| crystal | case | method | remark | IE of occupied level 7, numbered from the top with degenerate levels merged [eV] | IE of occupied level 8, numbered from the top with degenerate levels merged [eV] | IE of occupied level 9, numbered from the top with degenerate levels merged [eV] |
|---|---|---|---|---|---|---|
| gaseous ScCl3(CO) | name: carbonyltrichloroscandium | G0W0@ωB97X-D3(BJ)//ωB97X-D3(BJ) | not checked against measurements | 21.5 | 24.2 | 37.7 |